Simulation summary

formula & symmetry & method & result \\
\hline
Ag1 Br1 S3 & P-1 & r2SCAN+rVV10 shifted to the HSE06 gap & long-wavelength limit of the optical refractive index n∞ 2.21; ion-clamped dielectric constant 4.89; 589 nm refractive index 2.33; zero-frequency electronic birefringence Δn(0) 0.434; birefringence Δn at 589 nm 0.527; direct absorption edge (α = 1 μm⁻¹) 2.95 eV \\
C11H8IN3O & P-1 & r2SCAN+rVV10 shifted to the HSE06 gap & long-wavelength limit of the optical refractive index n∞ 1.92; ion-clamped dielectric constant 3.67; 589 nm refractive index 2.00; zero-frequency electronic birefringence Δn(0) 0.600; birefringence Δn at 589 nm 0.731; Abbe number (νd) 11 \\
Ga1 Na3 O12 S3 & R-3 & r2SCAN shifted to the HSE06 gap & long-wavelength limit of the optical refractive index n∞ 1.57; ion-clamped dielectric constant 2.47; 589 nm refractive index 1.58; zero-frequency electronic birefringence Δn(0) 0.015; birefringence Δn at 589 nm 0.016; Abbe number (νd) 80 \\
C9H16DyNaO9 & P-1 & r2SCAN+rVV10 shifted to the HSE06 gap & long-wavelength limit of the optical refractive index n∞ 1.57; ion-clamped dielectric constant 2.45; 589 nm refractive index 1.58; zero-frequency electronic birefringence Δn(0) 0.060; birefringence Δn at 589 nm 0.064; Abbe number (νd) 62 \\
Ga2 Ni1 O6 Sn1 & R3 & r2SCAN+U shifted to the HSE06 gap & long-wavelength limit of the optical refractive index n∞ 1.98; ion-clamped dielectric constant 3.90; 589 nm refractive index 2.01; zero-frequency electronic birefringence Δn(0) 0.027; birefringence Δn at 589 nm 0.027; Abbe number (νd) 36 \\
Cu1 Pd1 Rb1 Se5 & P21/m & r2SCAN shifted to the HSE06 gap & long-wavelength limit of the optical refractive index n∞ 2.93; ion-clamped dielectric constant 8.59; 589 nm refractive index 4.02; zero-frequency electronic birefringence Δn(0) 0.176; birefringence Δn at 589 nm 1.009; direct absorption edge (α = 1 μm⁻¹) 1.85 eV \\
C2H10Ce2F10N2 & C2/c & r2SCAN+rVV10 shifted to the HSE06 gap & long-wavelength limit of the optical refractive index n∞ 1.68; ion-clamped dielectric constant 2.82; 589 nm refractive index 1.72; zero-frequency electronic birefringence Δn(0) 0.021; birefringence Δn at 589 nm 0.025; Abbe number (νd) 22 \\
Na2CeAcS4 & P2/m & r2SCAN+rVV10 shifted to the HSE06 gap & long-wavelength limit of the optical refractive index n∞ 2.04; ion-clamped dielectric constant 4.17; 589 nm refractive index 2.10; zero-frequency electronic birefringence Δn(0) 0.096; birefringence Δn at 589 nm 0.107; Abbe number (νd) 26 \\